{"formula": "a Si vacancy near the interface of SiO2 on Si(001) (model 3)", "case": "2.1 Å into the Si from interface 1, at a site bonded to 4 Si", "xc": "TASK", "remark": "one site in one model; one charge is only metastable; the defect moves or rebonds away from this site; includes a wider rearrangement of the stack; its rebonding leaves an atom further out short of a bond; the same calculation in HSE06 missed its lab check", "Fermi energy relative to the Si VBM at which charge states +2 and +1 are equally stable [eV]": -0.46, "Fermi energy relative to the Si VBM at which charge states -1 and -2 are equally stable [eV]": 1.12}